Computed values

formula  symmetry  case  method  result  experimental value
WMoSe4 (tungsten molybdenum selenide)  -  2D slab  PBEsol  a-axis lattice constant 3.267 Å; lattice parameter b 5.660 Å; mean nearest-neighbour distance 2.517 Å; height difference Δz between the highest and lowest atoms 3.338 Å; mean bond length at the W site for 6-fold coordination 2.520 Å  -
NdLaTe6 (neodymium lanthanum telluride)  Amm2, No. 38  2D slab, 1 layer thick  PBE+D3(BJ)  largest atomic spin magnetic moment 3.163 μ_B  -
KSnAs (potassium tin arsenide)  -  (10-10)-cut slab, thickness of about 7 Å, with substitution of the outermost As by P  PBEsol  VBM depth below vacuum 3.1 eV  -
AlGaN2 (aluminum gallium nitride)  P3m1, No. 156  (11-20) surface, 9.5-Å-thick slab  HSE06@PBE  E_vac − E_CBM 3.2 eV  -
intermetallic NbW  Cmmm, No. 65  (100) surface, 11.2-Å-thick slab  WC  vacuum work function 3.3 eV  -
Hf2N2O  C2/m, No. 12  (100) surface, 17.8-Å-thick slab  PBE0+D3(BJ)  calculated lowest direct bandgap 3.940 eV  -
Pt  -  (110) surface, 8.4-Å-thick slab  MACE-MPA-0 (machine-learned potential)  γ_surf 2.0 J/m2  Pt (Fm-3m): mean surface energy 2.28 J/m² (at the melting point)
TaInPI  P3m1  sheet, 2 layers  rev-vdW-DF2  cleaving energy 0.3 J/m2  -